Calculated properties

| Compound | Space group | Case | Functional | Remark | Result |
|---|---|---|---|---|---|
| orthorhombic LaN$_{2}$OTa | Pmc2$_{1}$, #26 | - | HLE17 | - | hole effective mass m$_{h}$* harmonically averaged over directions 2.322 m_e |
| triclinic ClI$_{5}$In$_{2}$KSc | P1, #1 | - | r2SCAN | without LO-TO splitting | maximum zone-center phonon frequency (no LO-TO splitting) 284 cm⁻¹ |
| VSnS3Se | Pm | - | MS0 | - | magnetization M 0.2 μ_B/atom |
| YGaAl2N4 | Pmm2 | - | GAM | without LO-TO splitting | maximum zone-center phonon frequency (no LO-TO splitting) 670 cm⁻¹ |
| RaS2 | C2/c | +0.8% biaxial strain in the (001) plane | HSE06 | - | lowest ω$_{opt}$(Γ) (< 0 if imaginary) 50.36 cm⁻¹ |
| orthorhombic CuRu$_{5}$W$_{2}$ | Amm2, #38 | - | HSE06 | - | D(E) averaged from about 0.2 eV below to about 0.2 eV above E$_{F}$ 0.532 states/eV per atom |
| hexagonal BaO$_{3}$Pd | P6$_{3}$mc, #186 | +1.2% uniaxial strain along [11-20] | r2SCAN | - | V/N 15 Å3/atom |
| Ba2Zn4AlGaGe2 | Amm2 | - | r2SCAN | - | lowest ω$_{opt}$(Γ) (< 0 if imaginary) 52.22 cm⁻¹ |
| MnGa2S4 | I-4 | - | HSE06 | - | highest spin moment of any atom 4.483 Bohr magnetons |
| cubic Co$_{4}$Ge$_{3}$SiV$_{4}$ | P$\bar{4}$3m, #215 | at 4 GPa | HSE06 | - | a 5.383 angstrom; density 7.297 g cm⁻³; nearest-neighbor distance averaged over all atoms 2.322 angstrom; shortest center-to-vertex distance in the Ge coordination polyhedron 2.341 angstrom; longest Ge–neighbour distance in the first coordination sphere 2.341 angstrom; ΔV/V$_{0}$ -1.831 % |
| tetragonal CdNbPt$_{2}$ | P4/mmm, #123 | - | PET-OMAD-S (machine-learned potential) | - | formation enthalpy -0.5 eV per atom |
| monoclinic Ag$_{3}$NbS$_{2}$Te$_{2}$ | C2, #5 | - | LDA | doubtful: it includes the strain energy of another functional's geometry | formation enthalpy -0.2 eV per atom |
| ZnIr2Ga | Fm-3m | on the lattice of ZnCo2Ga | AM05 | - | lowest ω$_{opt}$(Γ) (< 0 if imaginary) 211.4 cm⁻¹ |
| CuAl2SbSe2 | I-4m2 | - | HSE06 | - | calculated direct gap E$_{g}$,dir 1.132 eV |
| monoclinic C$_{8}$FeO$_{8}$Os | C2/m, #12 | - | HSE06 | doubtful: it includes the strain energy of another functional's geometry | enthalpy of mixing ΔH$_{mix}$ from the Ibam end members OsC$_{4}$O$_{4}$ and FeC$_{4}$O$_{4}$ -0.462 meV/atom |
| monoclinic Br$_{4}$Cl$_{2}$CsLiSn | C2, #5 | -3% biaxial strain in the (001) plane, other dimensions held | PET-MAD-S 1.6 (machine-learned potential) | - | strain energy E$_{s}$ 7.100 meV/atom; average in-plane stress (tensile positive) -1.165 GPa |